Simulation summary

Compound, Symmetry, Case, Functional, Result
LiRhSe2, R3m, -, HSE06 hybrid DFT, cell volume per atom 19.6 Å^3/atom
NaBiF4, P4/mmm, -, DFT-LDA, B0 74 GPa
Sr2Pd2Ag, Immm, +2.25% shear strain between [010] and [100], r2SCAN meta-GGA, lowest zone-center optical phonon frequency (negative if imaginary) 70.88 cm^-1
W3TaRh2, Fmm2, -, GGA-PBEsol, DOS near EF (about ±0.2 eV) 0.950 states/eV per atom; free-carrier plasma energy averaged over all directions 3.752 eV; ⟨ρλ⟩ (orientational average) 11.29 10⁻¹⁶ Ω m²
WRuNi2, I-4m2, -, GGA-PBEsol, cell volume per atom 12.4 Å^3/atom
Tl2BiAsTe4, P2/m, -, r2SCAN meta-GGA, B0 34 GPa
HfZr2N, C2, [100] axis strained uniaxially by +1%, r2SCAN meta-GGA, DOS near EF (about ±0.2 eV) 0.452 states/eV per atom; E_strain 1.041 meV atom⁻¹; uniaxial stress (tension positive) 1.793 GPa
BaCa2LaNi, P4/mmm, -, GGA-PBEsol, cell volume per atom 35.3 Å^3/atom